With one-shot HSE06 on r2SCAN+rVV10 orbitals and geometries, we obtain for a substrate-free HfO2 film 5 cation layers thick, cut parallel to the (-111) plane of the monoclinic P21/c crystal (with 1 HF taken up on each face per 44 Å² cell) (remark: not checked against measurements; sensitive to the arrangement of H; the k-mesh can miss a band edge) a χ (bulk CBM, two-surface average) of 1.87 eV.